First-principles data

| Crystal | Space group | Case | Functional | Result | measured |
|---|---|---|---|---|---|
| Sr2HfTiO6 | No. 87 | - | SevenNet-0 (machine-learned potential) | frequency of the lowest Γ-point optical mode (negative values denote imaginary frequencies) -52.40 cm⁻¹ | - |
| CaZn2Sb2 | No. 164 | - | PET-MAD-S 1.6 (machine-learned potential) | frequency of the lowest Γ-point optical mode (negative values denote imaginary frequencies) 53.61 cm⁻¹ | - |
| boron arsenide | No. 194 | biaxially strained by +1.5% in the (0001) plane | GFN1-xTB (tight binding) | frequency of the lowest Γ-point optical mode (negative values denote imaginary frequencies) -180.6 cm⁻¹ | - |
| cubic perovskite cesium lead fluoride | - | - | PET-OMAD-S (machine-learned potential) | frequency of the lowest Γ-point optical mode (negative values denote imaginary frequencies) -53.32 cm⁻¹ | - |
| Pb2GaNbO6 | No. 38 | - | PBEsol | frequency of the lowest Γ-point optical mode (negative values denote imaginary frequencies) 41.27 cm⁻¹ | - |
| cubic calcium fluoride | - | - | PBEsol | frequency of the lowest Γ-point optical mode (negative values denote imaginary frequencies) 249.9 cm⁻¹; mean high-frequency relative permittivity 2.317; mean long-wavelength refractive index 1.522; ne − no 0.000 | electronic permittivity = 2.05, refractive index = 1.434 (average index); CaF2 (Fm-3m): size of the birefringence = 0.0025 (evaporated film, from columnar microstructure, optic axis normal to film) |
| Ge2V2Te5 | No. 164 | - | rVV10 | frequency of the lowest Γ-point optical mode (negative values denote imaginary frequencies) -44.04 cm⁻¹ | - |
| V4C3Si | P63/mmc | - | r²SCAN | frequency of the lowest Γ-point optical mode (negative values denote imaginary frequencies) 77.03 cm⁻¹ | - |
| SnGeSe2 | R-3m | - | PBE | frequency of the lowest Γ-point optical mode (negative values denote imaginary frequencies) -65.47 cm⁻¹ | - |
| In2PAs | No. 115 | - | GFN1-xTB (tight binding) | frequency of the lowest Γ-point optical mode (negative values denote imaginary frequencies) 20.67 cm⁻¹ | - |
| wurtzite magnesium oxide | - | biaxially strained by -1% in the (10-10) plane | PBE | frequency of the lowest Γ-point optical mode (negative values denote imaginary frequencies) 187.3 cm⁻¹; mean high-frequency relative permittivity 2.976 | unstrained MgO (phase not stated): electronic permittivity = 2.95 (optical frequencies) |
| YGa3N4 | No. 65 | - | PBE | frequency of the lowest Γ-point optical mode (negative values denote imaginary frequencies) -240.1 cm⁻¹ | - |
| CdZnAsI | No. 160 | - | PBEsol+D3(BJ) | frequency of the lowest Γ-point optical mode (negative values denote imaginary frequencies) 37.10 cm⁻¹ | - |
| Sr3PCl3 | No. 221 | - | PBEsol | frequency of the lowest Γ-point optical mode (negative values denote imaginary frequencies) 59.29 cm⁻¹; mean high-frequency relative permittivity 4.442; mean long-wavelength refractive index 2.108; ne − no 0.000 | - |
| Co4HfVSi4 | No. 65 | - | PET-OMat-S (machine-learned potential) | frequency of the lowest Γ-point optical mode (negative values denote imaginary frequencies) 87.31 cm⁻¹ | - |
| V2Se5 | I4/mmm | - | PBEsol | frequency of the lowest Γ-point optical mode (negative values denote imaginary frequencies) -43.68 cm⁻¹ | - |
| CdZnS2 | No. 115 | - | PBE | frequency of the lowest Γ-point optical mode (negative values denote imaginary frequencies) 68.17 cm⁻¹ | - |
| ZrTeO4 | No. 65 | - | PBEsol | frequency of the lowest Γ-point optical mode (negative values denote imaginary frequencies) -239.9 cm⁻¹ | - |
| cubic cesium calcium bromide | - | - | PBE | frequency of the lowest Γ-point optical mode (negative values denote imaginary frequencies) 30.78 cm⁻¹ | - |
| Mg2CdZnSe4 | No. 8 | - | MACE-MPA-0 (machine-learned potential) | frequency of the lowest Γ-point optical mode (negative values denote imaginary frequencies) 39.51 cm⁻¹ | - |
| WMoS2Se2 | - | nanosheet, +0.8% uniaxial strain along the shortest lattice vector | PET-MAD-S 1.6+D3(BJ) (machine-learned potential) | frequency of the lowest Γ-point optical mode (negative values denote imaginary frequencies) 119.9 cm⁻¹ | - |
| GaAl4P4As | No. 160 | - | r²SCAN+D4 | frequency of the lowest Γ-point optical mode (negative values denote imaginary frequencies) 60.58 cm⁻¹; mean high-frequency relative permittivity 7.877; mean long-wavelength refractive index 2.807; ne − no -0.007 | - |
| Ge3Si | P-4m2 | -2% biaxial strain in the (100) plane | Tersoff (force field) | frequency of the lowest Γ-point optical mode (negative values denote imaginary frequencies) 166.2 cm⁻¹ | - |
| CoNiCu2 | No. 99 | - | PET-OMat-S (machine-learned potential) | frequency of the lowest Γ-point optical mode (negative values denote imaginary frequencies) 130.6 cm⁻¹ | - |
| ScGa3N4 | No. 221 | biaxially strained by +1.5% in the (110) plane | SevenNet-l3i5 (machine-learned potential) | frequency of the lowest Γ-point optical mode (negative values denote imaginary frequencies) -137.8 cm⁻¹ | - |
| FeLa2BiO6 | No. 148 | - | MACE-MPA-0 (machine-learned potential) | frequency of the lowest Γ-point optical mode (negative values denote imaginary frequencies) 83.19 cm⁻¹ | - |
| Hg2BiBr | No. 166 | - | MACE-MPA-0 (machine-learned potential) | frequency of the lowest Γ-point optical mode (negative values denote imaginary frequencies) -36.72 cm⁻¹ | - |
| CdHgTe2 | P3m1 | - | Stillinger-Weber (force field) | frequency of the lowest Γ-point optical mode (negative values denote imaginary frequencies) 45.33 cm⁻¹ | - |
| Al5GaP6 | No. 157 | (0001) plane strained biaxially by +1.6%, remaining dimensions unchanged | PBE | frequency of the lowest Γ-point optical mode (negative values denote imaginary frequencies) 100.2 cm⁻¹ | - |
| tungsten trioxide | No. 129 | - | PBEsol | frequency of the lowest Γ-point optical mode (negative values denote imaginary frequencies) -180.7 cm⁻¹ | - |
| GeZrO4 | No. 115 | - | TPSS | frequency of the lowest Γ-point optical mode (negative values denote imaginary frequencies) -90.89 cm⁻¹ | - |
| titanium dioxide-II | No. 60 | ε = -1.5% along [001], all other strain components zero | GFN1-xTB (tight binding) | frequency of the lowest Γ-point optical mode (negative values denote imaginary frequencies) 145.2 cm⁻¹ | - |